[r2SCAN meta-GGA] Ti4CuGa5 in P4/m, (101) surface, 13.1 Å film: electron work function = 3.88 eV
[DFT-LDA] Mg2Sc2Ir4B in #139: average DOS within approximately ±0.2 eV of the Fermi level = 0.273 states/eV per atom
[SCAN+rVV10] WMoPt4(110) in #123, 7.8-Å-thick slab (remark: doubtful: it includes the strain energy of another functional's geometry): surface energy = 3.06 J/m2
[HISS] Sc4CdZnO8 in #216, neutral antisite Zn on the Sc sublattice, 28-atom supercell: calculated largest E_g near the Fermi energy = 4.413 eV, calculated HOMO-LUMO gap = 0.084 eV, M_tot per cell = 1 μB, maximum local spin moment = 0.260 μB
[r2SCAN meta-GGA] YSi3 in #139, Mo substituting for Y (site 2 of 2), x_Mo = 6.25%: average DOS within approximately ±0.4 eV of the Fermi level = 0.333 states/eV per atom
[HSE06 hybrid DFT] Sc6IrAs2 in P-62m, (10-10) surface, 6.3 Å film: electron work function = 3.12 eV
[DFT-LDA] SrZrPdTe3 in #11, Sn substituting for Pd, substitution level 1/4 (remark: doubtful: it includes the strain energy of another functional's geometry): energy of substitution = 1.37 eV
[HSE06 hybrid DFT] SrYSe2F in P4/nmm, (100) surface, 4.1 Å film: valence band maximum below the vacuum level = 5.71 eV
[r2SCAN meta-GGA] SnSi7Ge8 in Pmm2, neutral Si-on-Ge antisite (site 3 of 6), 32-atom cell: avg. 1NN radial relaxation around the defect (+ outward, − inward) = -0.033 Å, maximum change in position of a host atom = 0.036 Å
[r2SCAN+D3(BJ)] Nb2W2S7Te in P3m1, Sb substituting for W (site 2 of 2), 1 in 6: lattice parameter a = 3.348 Å, cell parameter along the c axis = 24.86 Å, ⟨d_NN⟩ (dopant site, 6-fold coordination) = 2.641 Å, lattice volume change on a per-atom basis = 3.461 %
[HSE06 hybrid DFT] InBP2(11-20) in #160, 3.6-Å-thick slab: calculated bandgap energy = 1.66 eV
[HSE12s] Cs2MoOCl5(100) in #107, 10.7-Å-thick slab: valence band maximum below the vacuum level = 7.09 eV